Formula & Space group & Case & expt. & Theory & Result \\
\hline
Mg2CrWO8 & Amm2 & - & - & PBEsol & conduction-band effective mass 3.16 mₑ \\
cubic RbCdCl3 & Pm-3m & on the lattice of CsCdCl3 & - & GW (G0W0@PBE) & calculated smallest valence-to-conduction band gap at the same k-point 4.197 eV \\
trigonal ordered ReS0.5Se1.5 & P3m1 & on the lattice of W2SSe3 & - & r²SCAN & density of states N(E) averaged over approximately EF ± 0.2 eV 0.826 states/eV per atom \\
trigonal LaLuO2S & P3m1 & +0.75% biaxial strain in the (0001) plane & - & PBE0@PBE & calculated smallest valence-to-conduction band gap at the same k-point 4.987 eV \\
orthorhombic BaPbTi2O6 & Pmm2 & +1.5% biaxial strain in the (001) plane & - & PBEsol & longest Ba–X distance (X = first-shell neighbor) 2.926 Å; out-of-plane strain normal to (001) -2.174 % \\
tetragonal ordered Sc0.5In0.5N & P4/mmm & - & - & LDA & formation energy -1.10 eV atom⁻¹ \\
Fe3Co4PtPd4 & Pmm2 & -2.25% biaxial strain in the (010) plane, other dimensions held & - & PBEsol & mean distance to the closest neighbouring atom 2.529 Å; d_min(Pd–first shell) 2.489 Å; longest Pd–X distance (X = first-shell neighbor) 2.610 Å \\
orthorhombic Ge2N2O & Imm2 & -1.5% uniaxial strain along [010] & - & PET-MAD-S 1.6 (machine-learned potential) & strain energy per atom 1.553 meV atom⁻¹; uniaxial tensile stress (negative in compression) -2.408 GPa \\
trigonal TiMoN2 & P3m1 & -1.2% biaxial strain in the (0001) plane & - & PBE & V/N 9.8 Å^3/atom \\
orthorhombic ZrNiSi2 & Pmn21 & -1% biaxial strain in the (010) plane & - & PBE & calculated band-gap energy 0.00 eV \\
Au2PdIn & P3m1 & - & - & SevenNet-l3i5 (machine-learned potential) & modulus of rigidity (Hill average) 17.43 GPa; E_Hill 49.28 GPa; C11 94.95 GPa; C12 79.93 GPa; C13 100.3 GPa; C33 198.3 GPa \\
cubic Mg3Al & Pm-3m & - & - & PET-OMat-S (machine-learned potential) & bulk modulus B 35 GPa \\
orthorhombic RuTe2 & - & - & RuTe2 (phase not stated): band gap = 0.25 eV (thermal gap) & SCAN & calculated band-gap energy 0.47 eV \\
tetragonal WTa2 & I4/mmm & on the lattice of WMo2 & - & PBEsol & density of states N(E) averaged over approximately EF ± 0.2 eV 0.833 states/eV per atom; avg. Fermi velocity vF 6.036 10⁵ m/s \\
orthorhombic ordered In0.5Al0.5As & Amm2 & on the lattice of InAlSb2 & - & TPSS & density of states N(E) averaged over approximately EF ± 0.2 eV 0.453 states/eV per atom; avg. Fermi velocity vF 5.825 10⁵ m/s \\
trigonal MgPbSSe & P3m1 & on the lattice of MgCdSSe & - & GW (G0W0@PBE) & calculated band-gap energy 1.28 eV \\